Calculated properties

1. GdSn [Pm-3m], at the lattice parameters of LaSn: PBEsol+SOC net spin moment 3.53 Bohr magnetons per atom
2. Zr2Ag2Mg3Sn [Fmmm]: HISS DOS near EF (about ±0.2 eV) 0.464 states/eV per atom